r2SCAN+rVV10 gives S_As in Sn₂AsPCl₂ in Pm (12.5% S-doped) a calculated widest band gap in the vicinity of the Fermi level of 1.693 eV and a calculated gap between the highest occupied and lowest unoccupied levels of 0.000 eV.
PBE0@PBE gives GeSi₅N₈ in I4̄ a calculated widest band gap in the vicinity of the Fermi level of 5.890 eV and a calculated gap between the highest occupied and lowest unoccupied levels of 5.890 eV.